DFT-r2SCAN predicts that Ta (Im-3m) (in shear on (001) along [100], other stresses relaxed) has a strain normal to the plane (at 21% shear strain) of 0.6 %, a strain normal to the plane (at 21.9% shear strain) of 0.2 % and a strain normal to the plane (at 22.3% shear strain) of -0.2 %.
DFT-r2SCAN predicts that a periodically ordered alloy containing 1 Si_Al per 8 Al lattice sites in aluminium nitride (P6_3mc, no. 186) (wurtzite structure, neutral Al7SiN8 cell of symmetry P3m1, in shear on (10-10) along [-12-10], other stresses relaxed) has a strain normal to the plane (at 21% shear strain) of 3.4 %, a strain normal to the plane (at 24.5% shear strain) of 4.1 % and a strain normal to the plane (at 28% shear strain) of 4.6 %.
DFT-r2SCAN gives an ordered alloy with Ti on 1 of 16 Si sites in Si (Fd-3m) (neutral Si15Ti cell of symmetry F-43m, in shear on (111) along [11-2], other stresses relaxed) a strain normal to the plane (at 19.2% shear strain) of 0.0 %, a strain normal to the plane (at 20.1% shear strain) of 0.0 % and a strain normal to the plane (at 20.6% shear strain) of 0.0 %.
DFT-r2SCAN gives an ordered alloy with Ga on 1 of 4 In sites in InP (F-43m) (neutral In3GaP4 cell of symmetry P-43m, in shear on (111) along [11-2], other stresses relaxed) a strain normal to the plane (at 42% shear strain) of -2.0 % and a strain normal to the plane (at 45.5% shear strain) of -2.3 %.